First-principles data

silicon nitride wet-etch step in which aqueous HF with HCl breaks the Si-N bond of the model cluster Si(OH)₃-NHSiH₃, 3 additional explicit water molecules, 1 M preassociated etchant, associative pathway; PBE0-D3(BJ)/SMD//B3LYP-D4 (remark: this method missed its lab check; ωB97M-V's Si-N barriers are far below those from measured etch rates); overall free-energy barrier ΔG‡ (25 °C, largest climb from the reactants or any earlier minimum) 27.1 kJ/mol; log10(k_Eyring/s⁻¹) per bond at 25 °C with 1 mol/L pre-associated etchant 8.0
hydrolysis of the Si–C bond of Si(OSiH₃)(OH)₂-CH₃ (a low-k organosilicate cluster model) in aqueous solution, 3 additional explicit water molecules, pure water, direct pathway without an adduct, not the lowest path found; DLPNO-CCSD(T)/CBS//B3LYP-D4 plus ωB97M-V/SMD solvation (remark: this method missed its lab check); overall free-energy barrier ΔG‡ (25 °C, largest climb from the reactants or any earlier minimum) 216.3 kJ/mol
the aqueous cleavage of the Si-N bond of Si(OSiH3)2(NH2)-NHSiH3 (a cluster model of silicon oxynitride) by water, 3 further explicit waters, in pure water, an alternative to the lowest path found, associative path; ωB97M-V/SMD//B3LYP-D4 (remark: this method missed its lab check; ωB97M-V's Si-N barriers are far below those from measured etch rates); overall free-energy barrier ΔG‡ (25 °C, largest climb from the reactants or any earlier minimum) 88.5 kJ/mol
cleavage of the germanium–hydrogen bond by aqueous F⁻ in germanium modeled as a GeH(GeH₃)₂–H cluster, adduct-free direct pathway, 1 M etchant, 2 added explicit waters; r2SCAN-D4/SMD//B3LYP-D4 (remark: this method missed its lab check; ωB97M-V's barriers for Ge and SiGe are far above those from measured etch rates); overall free-energy barrier ΔG‡ (25 °C, largest climb from the reactants or any earlier minimum) 147.8 kJ/mol; log10 k (Eyring, per bond, k in s⁻¹, 25 °C, 1 M etchant) -13.1
cleavage of the Si–O bond by HF in water for the Si(OH)₃-OSi(OH)F₂ cluster model of SiO₂, 1 M etchant, 3 more waters treated explicitly, associative channel; ωB97M-V/C-PCM//B3LYP-D4 (remark: this method missed its lab check); overall free-energy barrier ΔG‡ (25 °C, largest climb from the reactants or any earlier minimum) 45.8 kJ/mol; log10 k (Eyring, per bond, k in s⁻¹, 25 °C, 1 M etchant) 4.8
the aqueous cleavage of the Si-Si bond of SiH(GeH3)2-SiH3 (a cluster model of SiGe) by water, 3 further explicit waters, in pure water, direct path with no adduct; ωB97M-V/C-PCM//B3LYP-D4 (remark: this method missed its lab check); overall free-energy barrier ΔG‡ (25 °C, largest climb from the reactants or any earlier minimum) 159.9 kJ/mol; log10(k_Eyring/s⁻¹) per bond at 25 °C in pure water -15.2
aqueous hydrolysis of the silicon–nitrogen bond by H2O in silicon nitride modeled as the Si(NHSiH₃)₃-NH₂ cluster, microsolvated by 3 additional waters, in pure water, associative channel; r2SCAN-D4/SMD//B3LYP-D4 (remark: this method missed its lab check; ωB97M-V's Si-N barriers are far below those from measured etch rates); overall free-energy barrier ΔG‡ (25 °C, largest climb from the reactants or any earlier minimum) 76.0 kJ/mol; log10(k_Eyring/s⁻¹) per bond at 25 °C in pure water -0.5
the aqueous cleavage of the Ge-Ge bond of Ge(GeH3)2F-GeH3 (a cluster model of germanium) by HF2⁻, 3 further explicit waters, etchant at 1 mol/L, associative path; LC-ωPBE-D3(BJ)/SMD//B3LYP-D4 (remark: this method missed its lab check; ωB97M-V's barriers for Ge and SiGe are far above those from measured etch rates); overall free-energy barrier ΔG‡ (25 °C, largest climb from the reactants or any earlier minimum) 145.9 kJ/mol; log10 k (Eyring, per bond, k in s⁻¹, 25 °C, 1 M etchant) -12.8
the aqueous cleavage of the Si-Si bond of Si(SiH3)2(OH)-SiH3 (a cluster model of silicon) by water (helped by HF), 3 further explicit waters, etchant at 1 mol/L, associative path; r2SCAN-D4/SMD//B3LYP-D4 (remark: this method missed its lab check); overall free-energy barrier ΔG‡ (25 °C, largest climb from the reactants or any earlier minimum) 122.5 kJ/mol; log10 k (Eyring, per bond, k in s⁻¹, 25 °C, 1 M etchant) -8.7
rupture of the In–P bond of In(OH)₂(H₂O)-PH₂ (a molecular model of InP) on attack by acetic acid in water, 3 added explicit waters, c(etchant) = 1 mol/L, via initial addition of the new group to the metal; PBE0-D3(BJ)/SMD//B3LYP-D4 (remark: this method missed its lab check; the metal has fewer neighbors than in many solids, so may react far more easily than its film; the metal may hold too few waters; ωB97M-V's barriers on metals are below measured ones); overall free-energy barrier ΔG‡ (25 °C, largest climb from the reactants or any earlier minimum) 89.8 kJ/mol; log10 k (Eyring, per bond, k in s⁻¹, 25 °C, 1 M etchant) -2.9
Ge-N bond-breaking reaction in wet etching of an oxidized germanium nitride surface (modeled as the cluster Ge(OH)₃-NH₂) by aqueous HF₂⁻, 1 M etchant, 3 more waters treated explicitly, associative channel; r2SCAN-D4/SMD//B3LYP-D4 (remark: this method missed its lab check); overall free-energy barrier ΔG‡ (25 °C, largest climb from the reactants or any earlier minimum) 30.5 kJ/mol; log10 k (Eyring, per bond, k in s⁻¹, 25 °C, 1 M etchant) 7.5
rupture of the Si–O linkage of SiF₃-OSiH₃ (a molecular model of SiO₂) in water on attack by HO₂⁻ (whose O–O linkage stays intact), 1 M etchant, 3 more waters treated explicitly, associative channel; PBE0-D3(BJ)/SMD//B3LYP-D4 (remark: this method missed its lab check); Gibbs free energy barrier at 25 °C (largest rise from the reactants or any preceding minimum, including off-path minima) 59.7 kJ/mol; log10 k (Eyring, per bond, k in s⁻¹, 25 °C, 1 M etchant) 2.3
bond-breaking attack by two HF on the Si–O bond of the low-k SiOCH model cluster Si(CH₃)₃–OSiH₃ in water, 3 additional explicit water molecules, 1 M preassociated etchant, direct pathway without adduct formation; ωB97M-V/SMD//B3LYP-D4 (remark: this method missed its lab check); overall free-energy barrier ΔG‡ (25 °C, largest climb from the reactants or any earlier minimum) 88.3 kJ/mol; log10(k_Eyring/s⁻¹) per bond at 25 °C with 1 mol/L pre-associated etchant -2.7
aqueous reaction of H₃PO₄ with Si(NH₂)(OH)₂–NHSiH₃ (a molecular model of silicon nitride) to cleave the Si–N linkage, 1 M etchant, 3 more waters treated explicitly, associative channel; ωB97M-V/SMD//B3LYP-D4 (remark: this method missed its lab check; probably overstates the barrier, as another protonated group would leave first; ωB97M-V's Si-N barriers are far below those from measured etch rates); overall free-energy barrier ΔG‡ (25 °C, largest climb from the reactants or any earlier minimum) 34.2 kJ/mol; log10 k (Eyring, per bond, k in s⁻¹, 25 °C, 1 M etchant) 6.8
the aqueous cleavage of the Si-Cl bond of Si(OSiH3)3-Cl (a cluster model of SiO2 with leftover Cl) by HF2⁻, 3 further explicit waters, etchant at 1 mol/L, an alternative to the lowest path found, direct path with no adduct; ωB97M-V/C-PCM//B3LYP-D4 (remark: this method missed its lab check); overall free-energy barrier ΔG‡ (25 °C, largest climb from the reactants or any earlier minimum) 52.6 kJ/mol
the aqueous cleavage of the Hf-O bond of Hf(OH)3-OZr(OH)3 (a cluster model of doped or mixed HfO2) by HF, 3 further explicit waters, etchant at 1 mol/L, a path on which the metal first binds the new group; PBE0-D3(BJ)/SMD//B3LYP-D4 (remark: this method missed its lab check; the metal has fewer neighbors than in many solids, so may react far more easily than its film; the metal may hold too few waters; ωB97M-V's barriers on metals are below measured ones; forms with a further bridge, which can be much lower, were left out); overall free-energy barrier ΔG‡ (25 °C, largest climb from the reactants or any earlier minimum) 58.4 kJ/mol; log10 k (Eyring, per bond, k in s⁻¹, 25 °C, 1 M etchant) 2.6
the aqueous cleavage of the Ga-P bond of Ga(OH)2(H2O)-PH2 (a cluster model of GaP) by acid hydrolysis with H3O⁺, 4 further explicit waters, etchant at 1 mol/L, hydrolysis; LC-ωPBE-D3(BJ)/SMD//B3LYP-D4 (remark: this method missed its lab check; the metal has fewer neighbors than in many solids, so may react far more easily than its film; the metal may hold too few waters; ωB97M-V's barriers on metals are below measured ones); overall free-energy barrier ΔG‡ (25 °C, largest climb from the reactants or any earlier minimum) 54.5 kJ/mol; log10 k (Eyring, per bond, k in s⁻¹, 25 °C, 1 M etchant) 3.2
aqueous cleavage of the B-O bond of [B(OH)F2-OSiH3]⁻ (a cluster model of borosilicate glass) by F⁻, with 3 extra water molecules treated explicitly, 1 mol L⁻¹ etchant, via a dissociative pathway; ωB97M-V/C-PCM//B3LYP-D4 (remark: this method missed its lab check; continuum solvation is poor at so high a charge); overall free-energy barrier ΔG‡ (25 °C, largest climb from the reactants or any earlier minimum) 132.6 kJ/mol; log10 k (Eyring, per bond, k in s⁻¹, 25 °C, 1 M etchant) -10.4
SiH₃–NHSiH₃ + H₃PO₄ reaction in water (Si–N cleavage, cluster model of H-rich nitride or polysilazane), adduct-free direct pathway, 1 M etchant, 3 added explicit waters; r2SCAN-D4/SMD//B3LYP-D4 (remark: this method missed its lab check; ωB97M-V's Si-N barriers are far below those from measured etch rates); overall free-energy barrier ΔG‡ (25 °C, largest climb from the reactants or any earlier minimum) 50.6 kJ/mol; log10 k (Eyring, per bond, k in s⁻¹, 25 °C, 1 M etchant) 3.9
the aqueous cleavage of the Si-O bond of Si(NH2)(OH)2-OSiH3 (a cluster model of silicon oxynitride) by H3PO4, 3 further explicit waters, etchant at 1 mol/L, associative path; ωB97M-V/SMD//B3LYP-D4 (remark: this method missed its lab check; probably overstates the barrier, as another protonated group would leave first); overall free-energy barrier ΔG‡ (25 °C, largest climb from the reactants or any earlier minimum) 67.5 kJ/mol; log10 k (Eyring, per bond, k in s⁻¹, 25 °C, 1 M etchant) 1.0; log_10 of the per-bond second-order Eyring rate constant (M⁻¹ s⁻¹) at 25 °C in the dilute limit 7.3
aqueous oxidation of the Si-H bond of Si(OSiH3)(SiH3)2-H (a cluster model of silicon's native oxide) by peracetic acid, 1 M etchant, +3 explicit H2O, multi-step oxidation; r2SCAN-D4/SMD//B3LYP-D4 (remark: this method missed its lab check); overall free-energy barrier ΔG‡ (25 °C, largest climb from the reactants or any earlier minimum) 66.6 kJ/mol; log10 k (Eyring, per bond, k in s⁻¹, 25 °C, 1 M etchant) 1.1
hydrolytic cleavage of the silicon–oxygen bond of the SiO₂ model compound SiF₃-OSi(OH)₃ facilitated by aqueous H₃PO₄, extra explicit waters: 3, etchant: 1 M, mechanism: associative, path: alternative to the lowest found; ωB97M-V/C-PCM//B3LYP-D4 (remark: this method missed its lab check; rough, as a constrained structure stands in for a saddle); overall free-energy barrier ΔG‡ (25 °C, largest climb from the reactants or any earlier minimum) 58.6 kJ/mol
the aqueous oxidation of the Ge-H bond of Ge(GeH3)2F-H (a cluster model of germanium) by H2O2, 3 further explicit waters, etchant at 1 mol/L, an alternative to the lowest path found, one-step oxidation; r2SCAN-D4/SMD//B3LYP-D4 (remark: this method missed its lab check; ωB97M-V's barriers for Ge and SiGe are far above those from measured etch rates); overall free-energy barrier ΔG‡ (25 °C, largest climb from the reactants or any earlier minimum) 84.1 kJ/mol
aqueous cleavage of the Zn-O bond of Zn(OH)(H2O)2-OZn(OH)(H2O)2 (a cluster model of an oxide of In, Ga, Zn or Sn, such as IGZO or ITO) by water, hydrolysis pathway, in pure water, 3 extra water molecules treated explicitly; r2SCAN-D4/SMD//B3LYP-D4 (remark: this method missed its lab check; the metal has fewer neighbors than in many solids, so may react far more easily than its film; the metal may hold too few waters; ωB97M-V's barriers on metals are below measured ones; forms with a further bridge, which can be much lower, were left out); overall free-energy barrier ΔG‡ (25 °C, largest climb from the reactants or any earlier minimum) 36.0 kJ/mol; log10(k_Eyring/s⁻¹) per bond at 25 °C in pure water 6.5
the aqueous cleavage of the Si-N bond of SiH3-NHSiH3 (a cluster model of hydrogen-rich nitride or polysilazane) by HF with H3O⁺, 3 further explicit waters, etchant at 1 mol/L, its parts already together, associative path; DLPNO-CCSD(T)/CBS//B3LYP-D4 plus ωB97M-V/SMD solvation (remark: this method missed its lab check; ωB97M-V's Si-N barriers are far below those from measured etch rates); overall free-energy barrier ΔG‡ (25 °C, largest climb from the reactants or any earlier minimum) 26.5 kJ/mol; log10(k_Eyring/s⁻¹) per bond at 25 °C with 1 mol/L pre-associated etchant 8.2
Ge-Ge bond breaking in GeH(GeH₃)(SiH₃)-GeH₃ (cluster model of SiGe, etchant: HF, solvent: water), adduct-free direct pathway, 1 M etchant, 3 added explicit waters; ωB97M-V/C-PCM//B3LYP-D4 (remark: this method missed its lab check; ωB97M-V's barriers for Ge and SiGe are far above those from measured etch rates); overall free-energy barrier ΔG‡ (25 °C, largest climb from the reactants or any earlier minimum) 177.8 kJ/mol; log10 k (Eyring, per bond, k in s⁻¹, 25 °C, 1 M etchant) -18.4
cleavage of the Si–N bond by HF in water for the Si(CH₃)₂(NH₂)-NHSiH₃ cluster model of SiCN, 1 M etchant, 3 more waters treated explicitly, associative channel; LC-ωPBE-D3(BJ)/SMD//B3LYP-D4 (remark: this method missed its lab check; probably overstates the barrier, as another protonated group would leave first; ωB97M-V's Si-N barriers are far below those from measured etch rates); overall free-energy barrier ΔG‡ (25 °C, largest climb from the reactants or any earlier minimum) 56.6 kJ/mol; log10 k (Eyring, per bond, k in s⁻¹, 25 °C, 1 M etchant) 2.9
reaction in which H₂O₂ in water oxidizes the gallium–phosphorus bond of the GaP model cluster GaCl₂(H₂O)-PH₂, 3 addl. explicit H2O, 1 M etchant, alt. path (not lowest found), stepwise oxidation; ωB97M-V/C-PCM//B3LYP-D4 (remark: this method missed its lab check; probably too high, as this functional overestimates saddles with a long O-O bond; the metal has fewer neighbors than in many solids, so may react far more easily than its film; the metal may hold too few waters; ωB97M-V's barriers on metals are below measured ones); overall free-energy barrier ΔG‡ (25 °C, largest climb from the reactants or any earlier minimum) 106.1 kJ/mol
aqueous cleavage of the Si-O bond of Si(OSi(OH)3)(OH)2-OSi(OH)3 (a cluster model of SiO2) by HF, 1 M etchant, 3 more waters treated explicitly, associative channel; ωB97M-V/C-PCM//B3LYP-D4 (remark: this method missed its lab check); overall free-energy barrier ΔG‡ (25 °C, largest climb from the reactants or any earlier minimum) 57.5 kJ/mol; log10 k (Eyring, per bond, k in s⁻¹, 25 °C, 1 M etchant) 2.7
HCl-assisted oxidation by H₂O₂ in water of the Ge-Si bond in a GeH₂(SiH₃)-SiH₃ cluster representing SiGe, concerted oxidation pathway, 3 extra explicit waters, 1 mol L⁻¹ pre-associated etchant; LC-ωPBE-D3(BJ)/SMD//B3LYP-D4 (remark: this method missed its lab check; ωB97M-V's barriers for Ge and SiGe are far above those from measured etch rates); overall free-energy barrier ΔG‡ (25 °C, largest climb from the reactants or any earlier minimum) 163.4 kJ/mol; log10(k_Eyring/s⁻¹) per bond at 25 °C with 1 mol/L pre-associated etchant -15.8
aqueous oxidation of the Si-Si bond of Si(OH)-Si under the dimer of a nine-atom cage cut from Si(100) and capped with H (a cluster model of silicon) by H2O2, 1 M etchant, +3 explicit H2O, multi-step oxidation; ωB97M-V/SMD//B3LYP-D4 (remark: this method missed its lab check); overall free-energy barrier ΔG‡ (25 °C, largest climb from the reactants or any earlier minimum) 90.1 kJ/mol; log10 k (Eyring, per bond, k in s⁻¹, 25 °C, 1 M etchant) -3.0; log_10 of the per-bond second-order Eyring rate constant (M⁻¹ s⁻¹) at 25 °C in the dilute limit -3.0
Hf-O bond-breaking step in wet etching of HfO₂ (modeled by the Hf(OH)₂F-OHf(OH)₃ cluster) by liquid water, hydrolysis pathway, in pure water, 3 extra water molecules treated explicitly; PBE0-D3(BJ)/SMD//B3LYP-D4 (remark: this method missed its lab check; the metal has fewer neighbors than in many solids, so may react far more easily than its film; the metal may hold too few waters; ωB97M-V's barriers on metals are below measured ones; forms with a further bridge, which can be much lower, were left out); overall free-energy barrier ΔG‡ (25 °C, largest climb from the reactants or any earlier minimum) 51.0 kJ/mol; log10(k_Eyring/s⁻¹) per bond at 25 °C in pure water 3.9